Calculated properties

| Crystal | Case | Method | Remark | Bader effective charge of carbon in the ground state [e] | C Bader charge (core-hole state, incl. hole charge) [e] | Extra electrons in the adsorbate's Bader volumes with the core hole relative to the ground state (overestimate of charge transfer) |
|---|---|---|---|---|---|---|
| α-cristobalite SiO$_{2}$(101) with 4.9 Q³ silanols/nm² | C atom (in a molecule with no bond to the surface; bonded to N and 2 C; C-N 1.36 Å, C-C 1.40 to 1.41 Å) of intact adsorbed benzotriazole, at a coverage of 0.61/nm² | r²SCAN on r²SCAN+rVV10 geometries | - | 0.29 | -0.79 | 0.07 |
| clean (0001) surface of ruthenium | C atom (in C4H10AlO; bonded to H, O and 2 C) of reacted AlMe2(OiPr) (split into C4H10AlO (on Ru) and CH3 (on Ru)), at a coverage of 0.99/nm² | r²SCAN on r²SCAN+rVV10 geometries | other products may be lower | 0.54 | -0.56 | 0.54 |
| H-covered Si(100)-p(2×1) with all dimers doubly occupied (one H per dimer Si) | C atom (in CH3O; bonded to 3 H and O) of reacted HCHO (turned into CH3O (with H from the slab, on Si)), at a coverage of 0.85/nm² | r²SCAN on r²SCAN+rVV10 geometries | other products may be lower | 0.51 | -0.59 | 0.18 |